formula & space group & method & remark & m$_e$* [mₑ] \\
\hline
PbZn$_3$Se$_2$Te$_2$ & Pm, monoclinic & PBEsol & doubtful & 0.17 \\